Simulation summary

According to r2SCAN+rVV10, trigonal As1 I1 Te4 (space group P3m1, trigonal) has a largest principal effective mass of holes of 0.83 m₀, a valence-band DOS effective mass of 1.72 m₀, a vertical energy spacing from the valence band edge to the next band below of 0.50 eV, a smallest energy separation to the next band among states near the valence band maximum of 0.34 eV and a larger of the average electron and hole effective masses of 0.54 m₀.